sphalerite (zinc sulphide), defect pair of a S-site vacancy and Cl substituting for S, charge +1, atom: S with 4 Zn at 2.26 to 2.36 Å, 3.8 Å from the defect
functional: r2SCAN meta-GGA
S Bader charge q (ground state): -0.93 e
defect-induced change in the Bader charge on sulfur: 0.01 e